| formula | space group | case | functional | remark | result |
|---|---|---|---|---|---|
| decomposition of adsorbed Ir(CH3C(CH2)CH3)F5 to adsorbed IrF5 and CH3C(CH2)CH3 species on the Al/Ir-terminated (110) surface of IrAl | - | - | rev-vdW-DF2 | this method puts whole depositions too far uphill | reaction energy E_rxn, non-interacting separate adsorbates -0.84 eV |
| RuAl(110) (clean surface) | - | surface Ru atom (bonded to 6 Al and 4 Ru, and to O of the adsorbate; 0.1 Å above the adsorbate-free surface's top heavy atom) beside intact adsorbed MoOCl4, adsorbate coverage of 1.00 per nm² | RPBE ΔSCF on r2SCAN+rVV10 geometries | its lab check passed, but had no case like this; at best metastable, as a reacted form is lower | Ru 3d5/2 core-level shift with respect to the substrate line 0.30 eV |
| amorphous 4:1:1 indium-gallium-zinc oxide | - | O atom (bonded to 3 In and 1 Zn; 2.83 Å from the defect) at interstitial H (charge -1; as H on metal; nearest metals Zn at 1.8 Å, In at 1.8 Å, In at 2.8 Å, Ga at 2.9 Å and In at 3.0 Å) | HSE06 on r2SCAN geometries | such values missed their lab check; a learned potential made the glass; usually not the lowest form at this charge | ¹⁷O quadrupole coupling C_Q (eQV_zz/h) 2.51 MHz |
| [As(C3H3O4)(OH)2] (solvent: water) | - | trigonal pyramidal, singlet, ligand bound by 1 carboxyl O, protonated at carboxyl O; ligand, in any protonation state: malonate | ωB97M-V/SMD//B3LYP-D4 with no outer waters | - | HOMO eigenvalue -10.399 eV; ε_LUMO (orbital may be diffuse) 0.919 eV; implicit solvation energy -101.6 kJ mol⁻¹; dipole magnitude 7.97 D |
| InGaZnO4 (indium gallium zinc oxide) | #10 | (Zn_Ga–Sn_In) defect complex, Ga and Zn ordered in rows, charge +1, spin 1/2, on the In site with 6 O at a mean 2.19 Å, about Cs symmetry, nucleus: Sn with 6 O at 2.07 to 2.11 Å, part of the defect, 5.81 Å from the atom with the most spin | HSE06 | the isotropic part lacks core polarization | isotropic ¹¹⁹Sn hyperfine coupling constant A_iso 3.74 MHz; A_dip(¹¹⁹Sn) (A∥ = A_iso + 2A_dip) -0.18 MHz |
| silicon nitride wet-etch step in which water, aided by H3PO4, cleaves the Si-N bond of the model cluster Si(NH2)3-NHSiF3 in aqueous solution | - | associative pathway, 3 additional explicit waters, etchant concentration 1 mol/L | LC-ωPBE-D3(BJ)/SMD//B3LYP-D4 | this method missed its lab check | Gibbs energy change ΔG for forming the prereaction complex from the separated reactants at 25 °C -5.2 kJ mol⁻¹; ΔG_TS1 relative to the sum of the isolated reactants (Si–O bond making, T = 25 °C) 9.1 kJ mol⁻¹; free energy of intermediate 1 (adduct) at 25 °C with respect to the separated reactants -12.7 kJ mol⁻¹; Gibbs free energy change from the separated reactants to the second intermediate, an adduct, at 25 °C -15.7 kJ mol⁻¹; Gibbs free energy of the third intermediate (adduct) relative to the separated reactants at 25 °C -53.5 kJ mol⁻¹; ΔG(separated reactants → adduct Int4) at 25 °C -9.3 kJ mol⁻¹ |
| LiTi3S6 | #164 | after r2SCAN structural relaxation | LAK | without dispersion, so weakly bound layers or chains may lie too far apart | ballistic-limit conductance per cross-sectional area, current crossing the (0001) plane 0.0403 ×10¹⁵ S/m²; ballistic-limit conductance per cross-sectional area, current crossing the (10-10) plane 0.307 ×10¹⁵ S/m²; ballistic-limit conductance per cross-sectional area, current crossing the (11-20) plane 0.309 ×10¹⁵ S/m²; ballistic-limit conductance per cross-sectional area, current crossing the (10-11) plane 0.303 ×10¹⁵ S/m² |
| addition RuOF4(g) + CH3OH(g) → Ru(CH3O)(OH)F4(g) | - | - | ωB97X-D3(BJ) | spin-contaminated | ΔS of reaction at 1 bar and 298 K -128.9 J/(mol K); change in zero-point energy on reaction -6.2 kJ mol⁻¹ |
| HfPdGa | #190 | after r2SCAN structural relaxation | r2SCAN + Boltzmann transport with a constant mean free path | this method missed its lab check; so anisotropic that a polycrystal's value can lie far from the mean | ordinary Hall coefficient for B ∥ a and ωcτ ≪ 1 at 295 K (RH < 0 for electrons) -3.68 ×10⁻¹⁰ m³/C; ordinary Hall resistivity per unit field ρH/B at 295 K for weak B along c (negative for electron-like conduction) -21.5 ×10⁻¹⁰ m³/C; directional mean of the ordinary Hall coefficient for ωcτ ≪ 1 at 295 K (RH < 0 for electrons) -9.62 ×10⁻¹⁰ m³/C |
| SiCl/CoSi2(111) (Si-terminated) | - | - | rev-vdW-DF2 | this method missed its lab check | E_form (ref. SiH4(g), HCl(g), H2(g)) -1.47 eV |
| SiC (carborundum) | #186 | one N atom replacing one C atom at the (5,3)-type triple Shockley SF on (0001), 4H structure, stacking in Zhdanov notation toward the Si-polar face, net charge +1, ΔE = E(site) − E(bulk h site on the polar fault's lower-energy side) | r2SCAN (VASP) | not checked against measurements; uncertain by about 0.01 eV from the potential step across the fault | E_seg (cubic stacking, 0.9 Å from the fault midplane toward the cation face) 0.238 eV; site energy at 1.6 Å from the fault center toward the anion face (cubic stacking) 0.154 eV; E_seg (hexagonal stacking, 3.5 Å from the fault midplane toward the cation face) 0.189 eV; site energy at 4.1 Å from the fault center toward the anion face (cubic stacking) 0.091 eV; E_seg (cubic stacking, 13.5 Å from the fault midplane toward the cation face) 0.307 eV |
| amorphous 10:1:1 indium-gallium-zinc oxide | - | In atom (bonded to 5 O at 2.08 to 2.22 Å), quenched structure 3, no defects | r2SCAN | such values missed their lab check, which had only other elements; a learned potential made the glass | ¹¹⁵In NQCC (C_Q) 126 MHz; electric-field-gradient (EFG) asymmetry η 0.61 |
| CClBr⁻ formation by electron attachment to gas-phase CHClBr with loss of a neutral hydrogen atom | - | - | B2GP-PLYP-D3(BJ)//ωB97X-D3(BJ) | not checked against measurements | 0 K thermochemical threshold energy 1.92 eV |
| monoclinic Hf0.25Zr0.75O2, space group P21/c, with Ge substituted on 6.25% of the cation sublattice | - | zero pressure, one Zr23Hf7Ge2O64 SQS | r2SCAN | not checked against measurements | mean optical dielectric constant 4.74 |
| SiOCH, modeled as methylated amorphous SiO2 with 2.8 Si-CH3 and 1.4 OH per nm² | - | (benzene)(1,3-cyclohexadiene)ruthenium adsorbed on a full inhibitor layer of acetic acid (bound by AcOH + OH* → C2H3O2* + H2O; 0.7 per nm²), A = 1.45 nm² per cell | transition-state theory on r2SCAN+rVV10 | not checked against measurements; one patch of a glass that a learned potential made; the slab may have a lower form; with estimated vibrations | log10 k_des (k_des in s⁻¹) for desorption of the intact molecule at 150 °C 12.0 |
| HfO2 with the monoclinic P21/c structure and dual cation substitution by Gd (3.12%) and Nb (3.12%) | - | zero pressure, one Hf30GdNbO64 SQS | r2SCAN+rVV10 | - | Gd effective coordination number 6.8; average bond length lav of Gd 2.273 Å; Hf effective coordination number 6.7; average bond length lav of Hf 2.127 Å; Nb effective coordination number 6.4; average bond length lav of Nb 2.043 Å |